Simulation summary

| Crystal | Space group | Method | Remark | ΔH$_{f}$ [eV atom⁻¹] |
|---|---|---|---|---|
| In3Al2As3P2 | R3m | DFT (PBEsol) | - | -0.29 |
| YGe$_{2}$NbO$_{8}$ | I$\bar{4}$ | DFT (r2SCAN) | - | -2.56 |
| AgGa$_{3}$P$_{2}$Se$_{2}$ | P$\bar{4}$m2 | r2SCAN+D3(BJ) | doubtful: it includes the strain energy of another functional's geometry | -0.50 |
| Cu$_{2}$MnSbS$_{4}$ | I$\bar{4}$2m | DFT-LDA | doubtful: it includes the strain energy of another functional's geometry | -0.28 |
| Hf$_{2}$NbTe$_{2}$ | I4/mmm | rVV10 | - | -0.52 |
| CaAu$_{2}$SiSTe$_{3}$ | Cm | DFT (PBEsol) | - | -0.44 |
| BaCrSO | P2$_{1}$/m | hybrid DFT (HSE06) | - | -1.91 |
| NaS3 | Imm2 | MS0 | doubtful: it includes the strain energy of another functional's geometry | -0.47 |
| Cu$_{2}$SiS$_{3}$ | Cmc2$_{1}$ | DFT (PBEsol) | - | -0.50 |
| MnPtBr6 | R-3 | DFT (r2SCAN) | - | -0.75 |
| NbTaCo | Imma | r2SCAN+rVV10 | doubtful: a missing or small moment may come from starting with too little spin, or none | 0.03 |
| LiHfRhSi | F$\bar{4}$3m | hybrid DFT (HSE06) | - | -0.94 |
| HfTiNS | P63mc | mBEEF | - | -1.59 |
| AgHTe | P21/m | DFT (PBEsol) | - | 0.09 |
| AgZr$_{3}$ | P$\bar{6}$m2 | hybrid DFT (HSE06) | - | 0.10 |
| Ge$_{3}$Pb$_{3}$C$_{2}$ | Pmm2 | DFT (PBEsol) | - | 0.56 |